trigonal Co2Rh3Ru (11-20) [P3m1] (7.9 Å film) was studied in DFT (r2SCAN), where its electronic density of states near the Fermi level (within about 0.2 eV) equals 1.207 states/eV per atom, its electron spin polarization in an energy window around E_F equals -6.45 % and its maximum local spin moment equals 2.196 μ_B.
Within DFT-PBEsol, rhombohedral Zn3MgSe3Te [R3m] is found to have an orientationally averaged effective hole mass (harmonic average) of 0.257 mₑ, a Hill shear modulus of 21.65 GPa, an E_VRH of 57.43 GPa, a stiffness matrix element C11 of 91.51 GPa and a stiffness matrix element C12 of 39.34 GPa.